Task: estimate the PBEsol result for gallium incorporated on the carbon sublattice (GaC) in rhombohedral Sc₂C₃N₆ (R-3c, #167) (1 in 12).
Answer: total magnetization of the cell 1 Bohr magnetons and largest atomic spin magnetic moment 0.206 Bohr magnetons

Task: estimate the r²SCAN result for zinc incorporated on the aluminum sublattice (ZnAl) in rhombohedral AlLuB₂O₆ (R-3, #148) (1 in 4).
Answer: total magnetization of the cell 1 Bohr magnetons and largest atomic spin magnetic moment 0.120 Bohr magnetons

Task: estimate the r²SCAN result for tantalum incorporated on the germanium sublattice (TaGe) in stannite ZnCu₂GeTe₄ (1 in 4) (remark: doubtful: the moment doesn't fit the electron count, so bands are partly filled on this k-mesh).
Answer: total magnetization of the cell 0.704 Bohr magnetons and largest atomic spin magnetic moment 0.523 Bohr magnetons

Q: What does PBEsol give for zirconium incorporated on the tungsten sublattice (ZrW) in wolframite-type magnesium tungstate (P2/c, #13) (1 in 4)?
A: The total magnetization of the cell is 2 Bohr magnetons and the largest atomic spin magnetic moment is 0.397 Bohr magnetons.

Task: estimate the r²SCAN result for aluminum incorporated on the vanadium sublattice (Al_V) in monoclinic HfV₂O₆ (hafnium vanadium oxide) (C2/m, #12) (1 in 6).
Answer: total magnetization of the cell 4 Bohr magnetons and largest atomic spin magnetic moment 0.772 Bohr magnetons

Q: What does HSE06 give for a neutral vacancy on the indium sublattice (VIn) (site 2 of 3) in monoclinic In₃Ga₂Al₂Sb₇ (indium gallium aluminum antimonide) (Cm, #8) (42-atom cell) (remark: doubtful)?
A: The total magnetization of the cell is 0.000 Bohr magnetons and the largest atomic spin magnetic moment is 0.203 Bohr magnetons.

Q: What does PBEsol give for indium incorporated on the manganese sublattice (InMn) (6-fold site) in rhombohedral Mn₂HfSnO₆ (manganese hafnium tin oxide) (R3, #146) (1 in 8) (remark: doubtful: the moment doesn't fit the electron count, so bands are partly filled on this k-mesh)?
A: The total magnetization of the cell is 4.591 Bohr magnetons and the largest atomic spin magnetic moment is 4.111 Bohr magnetons.

Task: estimate the PBEsol result for a neutral aluminum antisite on the arsenic site (AlAs) (site 1 of 3) in monoclinic Al₂Ga₄P₃As₃ (Pm, #6) (24-atom cell) (remark: doubtful).
Answer: total magnetization of the cell 0.155 Bohr magnetons and largest atomic spin magnetic moment 0.025 Bohr magnetons

Task: estimate the r²SCAN result for strontium incorporated on the niobium sublattice (SrNb) in monoclinic indium niobate (InNbO₄) (P2/c, #13) (1 in 4).
Answer: total magnetization of the cell 3 Bohr magnetons and largest atomic spin magnetic moment 0.669 Bohr magnetons

Task: estimate the HSE06 result for chlorine incorporated on the sulfur sublattice (ClS) (site 3 of 5) in a sheet of Hf₃Ti₂S₁₀ (hafnium titanium sulfide) (1 in 20) (remark: doubtful).
Answer: total magnetization of the cell 1 Bohr magnetons

Q: What does r²SCAN give for a neutral vacancy on the silicon sublattice (VSi) (site 3 of 5) in rhombohedral Ge₄Si₇C (R3, #146) (24-atom cell) (remark: doubtful: the moment doesn't fit the electron count, so bands are partly filled on this k-mesh)?
A: The total magnetization of the cell is 0.703 Bohr magnetons and the largest atomic spin magnetic moment is 0.222 Bohr magnetons.

Q: What does PBEsol give for a neutral vacancy on the indium sublattice (VIn) (site 2 of 4) in trigonal In₂AlN₃ (indium aluminum nitride) (P3m1, #156) (36-atom cell)?
A: The total magnetization of the cell is 3 Bohr magnetons and the largest atomic spin magnetic moment is 0.498 Bohr magnetons.

Task: estimate the r2SCAN+D3(BJ) result for tellurium incorporated on the iodine sublattice (TeI) in monoclinic AlICl₆ (P2₁, #4) (1 in 6).
Answer: total magnetization of the cell 1 Bohr magnetons and largest atomic spin magnetic moment 0.330 Bohr magnetons

Q: What does HSE12s give for a neutral vacancy on the beryllium sublattice (VBe) in tetragonal BeCdSe₂ (beryllium cadmium selenide) (I-42d, #122) (32-atom cell) (remark: doubtful)?
A: The total magnetization of the cell is 0.250 Bohr magnetons and the largest atomic spin magnetic moment is 0.050 Bohr magnetons.

Q: What does PBEsol give for Rh substituting for Si in tetragonal SiS2 (I-42d) (1 in 8)?
A: The total magnetization of the cell is 0.999 Bohr magnetons and the largest atomic spin magnetic moment is 0.396 Bohr magnetons.

Task: estimate the PBEsol result for Ag substituting for Mg in LiNbO3-type MgTiO3 (R3c) (1 in 8).
Answer: total magnetization of the cell 1 Bohr magnetons and largest atomic spin magnetic moment 0.411 Bohr magnetons

Task: estimate the PBEsol result for lead incorporated on the indium sublattice (PbIn) (site 1 of 4) in monoclinic Al₃In₄As₆Sb (Cm, #8) (1 in 12) (remark: doubtful).
Answer: total magnetization of the cell 0.323 Bohr magnetons and largest atomic spin magnetic moment 0.037 Bohr magnetons

Task: estimate the LDA result for oxygen incorporated on the nitrogen sublattice (ON) (site 2 of 4) in orthorhombic Ga₂Al₅N₇ (gallium aluminum nitride) (Imm2, #44) (7.14% O) (remark: doubtful).
Answer: total magnetization of the cell 0.000 Bohr magnetons and largest atomic spin magnetic moment 0.000 Bohr magnetons

Task: estimate the AM05 result for a neutral vacancy on the nitrogen sublattice (VN) (next to 2 Li, 2 Nb and 2 Sc) in orthorhombic LiSc₂NbN₄ (lithium scandium niobium nitride) (Fmm2, #42) (32-atom cell).
Answer: total magnetization of the cell 0.934 Bohr magnetons and largest atomic spin magnetic moment 0.061 Bohr magnetons

Q: What does LDA give for arsenic incorporated on the oxygen sublattice (AsO) (site 3 of 3) in thortveitite-type indium disilicate (1 in 28)?
A: The total magnetization of the cell is 1 Bohr magnetons and the largest atomic spin magnetic moment is 0.326 Bohr magnetons.

Task: estimate the r2SCAN+D3(BJ) result for tin incorporated on the niobium sublattice (SnNb) in rhombohedral Mg₂ScNbO₆ (magnesium scandium niobium oxide) (R3, #146) (1 in 4).
Answer: total magnetization of the cell 1 Bohr magnetons and largest atomic spin magnetic moment 0.118 Bohr magnetons

Task: estimate the TASK result for a neutral vacancy on the hydrogen sublattice (VH) in cubic Ba₂OsH₆ (barium osmium hydride) (Fm-3m, #225) (36-atom cell).
Answer: total magnetization of the cell 0.999 Bohr magnetons and largest atomic spin magnetic moment 0.279 Bohr magnetons

Task: estimate the AK13 result for magnesium incorporated on the indium sublattice (MgIn) in rhombohedral IGZO (InGaZnO₄) (R3m, #160) (1 in 4).
Answer: total magnetization of the cell 0.999 Bohr magnetons and largest atomic spin magnetic moment 0.095 Bohr magnetons

Q: What does PBEsol give for tin incorporated on the magnesium sublattice (SnMg) in tetragonal intermetallic Mg₂GdAg (I4/mmm, #139) (1 in 16)?
A: The total magnetization of the cell is 0.000 Bohr magnetons and the largest atomic spin magnetic moment is 7.160 Bohr magnetons.

Task: estimate the optB86b-vdW result for chlorine incorporated on the oxygen sublattice (ClO) (5-fold site) in trigonal Rb₂Sb₂Al₂O₇ (P-3m1, #164) (1 in 14).
Answer: total magnetization of the cell 1 Bohr magnetons and largest atomic spin magnetic moment 0.284 Bohr magnetons

Q: What does LDA+U give for a neutral vacancy on the antimony sublattice (VSb) (8-fold site) in tetragonal YbMnSb₂ (ytterbium manganese antimonide) (P4/nmm, #129) (32-atom cell) (remark: doubtful; 4f moments left out)?
A: The total magnetization of the cell is 0.166 Bohr magnetons and the largest atomic spin magnetic moment is 4.153 Bohr magnetons.

Task: estimate the r²SCAN result for tellurium on a lattice site (TeAt) in a sheet of astatine (At) (1 in 32).
Answer: total magnetization of the cell 1 Bohr magnetons and largest atomic spin magnetic moment 0.376 Bohr magnetons

Task: estimate the PBEsol result for sodium incorporated on the titanium sublattice (NaTi) in baddeleyite-type titanium dioxide (P2₁/c, #14) (1 in 8) (remark: doubtful: the cell isn't fully relaxed).
Answer: total magnetization of the cell 1 Bohr magnetons and largest atomic spin magnetic moment 0.536 Bohr magnetons

Q: What does r²SCAN give for zirconium incorporated on the titanium sublattice (ZrTi) (next to 4 Pt, 4 Ti and 4 Zn) in orthorhombic intermetallic Ti₃Pt₂Zn (Pmma, #51) (1 in 12) (remark: doubtful)?
A: The total magnetization of the cell is 7.13 Bohr magnetons and the largest atomic spin magnetic moment is 0.628 Bohr magnetons.

Q: What does MS0 give for a neutral vacancy on the scandium sublattice (VSc) (12-fold site) in tetragonal intermetallic Mg₃Sc₄Rh (P4/mmm, #123) (32-atom cell) (remark: doubtful: a missing or small moment may come from starting with too little spin, or none)?
A: The total magnetization of the cell is 0.006 Bohr magnetons and the largest atomic spin magnetic moment is 0.006 Bohr magnetons.

Task: estimate the r2SCAN+rVV10 result for Se substituting for Ge in Ni2GeO4 (Fd-3m) (1 in 8).
Answer: total magnetization of the cell 32 Bohr magnetons and largest atomic spin magnetic moment 1.676 Bohr magnetons

Q: What does LDA give for Mn substituting for Ge in GeS2 (I-42d) (1 in 10)?
A: The total magnetization of the cell is 3 Bohr magnetons and the largest atomic spin magnetic moment is 2.662 Bohr magnetons.